formula & space group & functional & remark & polycrystalline longitudinal sound velocity [km s⁻¹] & speed of sound (shear waves, polycrystal) [km s⁻¹] & elastic-constant Debye temperature TD [K] \\
\hline
Cu4ICl3 & P-43m & PBEsol & - & 3.875 & 1.577 & 195.1 \\
Pt10CdSbSi2 & #139 & PBEsol & - & 4.393 & 2.113 & 282.5 \\
Al5As2P2Sb & Imm2 & GFN1-xTB (tight binding) & - & 5.560 & 2.915 & 346.5 \\
Y6Ag4AlGa & #12 & PBEsol & - & 4.215 & 2.162 & 253.9 \\
BaPo & Fm-3m & HSE06 & - & 2.784 & 1.597 & 147.1 \\
ZrAuAl & #216 & N12 & - & 4.705 & 2.398 & 293.4 \\
NbW2Rh3Al6 & #65 & HSE06 & - & 5.683 & 2.891 & 396.6 \\
YRhZn4 & #216 & SOGGA & - & 5.154 & 2.910 & 391.0 \\
V2CrPd & #40 & r2SCAN & doubtful & 5.986 & 3.392 & 467.7 \\
half-Heusler ZrRhSb & - & PET-MAD-S 1.6 (machine-learned potential) & - & 5.091 & 2.714 & 328.3 \\
MnFe2Co & #25 & PBEsol & - & 6.476 & 3.513 & 527.5 \\
Cu4SiGeTe6 & #8 & PBEsol & - & 3.916 & 2.007 & 226.6 \\
Ca4PoTe3 & #221 & PBEsol & - & 3.830 & 2.232 & 232.6 \\
Sn2SiGe & #186 & GFN1-xTB (tight binding) & - & 4.468 & 2.176 & 240.2 \\
Ga6AsN5 & #157 & PET-MAD-S 1.6 (machine-learned potential) & - & 6.749 & 3.827 & 540.6 \\
Rh2CoAl & #156 & PBEsol & - & 6.293 & 3.506 & 497.7 \\
Hf2Ta4SiGe3 & #38 & PBEsol & - & 5.065 & 2.924 & 378.8 \\
half-Heusler TiNiGe & #216 & LDA & - & 6.542 & 3.676 & 502.3 \\
Al3BAs2P2 & Cm & PBEsol & - & 6.959 & 3.981 & 491.2 \\
Co2AlSi & #225 & PET-OMat-S (machine-learned potential) & - & 6.820 & 3.463 & 517.9 \\
ScTiCo2 & #225 & MACE-MPA-0 (machine-learned potential) & - & 5.942 & 2.879 & 397.9 \\
Y3Sc3C2 & #5 & PBEsol & doubtful: it relaxed to a cell whose proportions differ from the given one's by over 8% & 5.359 & 3.124 & 370.3 \\
Rb2KAg3C6 & #12 & PBEsol & - & 3.908 & 2.114 & 240.1 \\
ZrTi3Ni4Ge4 & #215 & PBEsol & - & 6.296 & 3.577 & 479.3 \\